Computed values

hydroxylated monoclinic ZrO2(-111) surface bearing 4.5 bridging OH per nm², reaction O-H* + Zr(OtBu)4 → O-Zr(OtBu)3* + tBuOH (first ligand exchange), simulation cell of area 1.33 nm² by r2SCAN+rVV10 → length of the new Zr-O bond in the product 2.01 Å